crystal  symmetry  functional  bulk modulus [GPa]
N5 Sc4 Y1  C2/m, #12  PET-OMAD-S (machine-learned potential)  191